- AlSbO4 (aluminum antimonate) (space group #63): HSE06 hybrid DFT density 5.070 g/cm³, mean distance to the nearest neighbour 1.861 Å, lattice constant a 5.410 Å, lattice constant b 8.643 Å, lattice constant c 5.960 Å, mean distance from the Sb site to its 4 nearest neighbours 1.884 Å
- TaNbPt2S6Se2 (space group #8): r2SCAN+D3(BJ) density 7.174 g/cm³, mean distance to the nearest neighbour 2.416 Å, lattice constant a 11.41 Å, lattice constant b 6.955 Å, lattice constant c 8.172 Å, β of the conventional cell 133.6 °
- sodium copper gallium fluoride (Na2CuGaF6) (space group #12): r2SCAN meta-GGA density 3.540 g/cm³, mean distance to the nearest neighbour 1.922 Å, lattice constant a 6.686 Å, lattice constant b 8.538 Å, lattice constant c 5.521 Å, β of the conventional cell 119.2 °
- La-Au-Zn compound LaAu4Zn (space group #216): r2SCAN meta-GGA density 13.39 g/cm³, mean distance to the nearest neighbour 2.940 Å, lattice constant a 7.896 Å, mean distance from the Au site to its 6 nearest neighbours 2.792 Å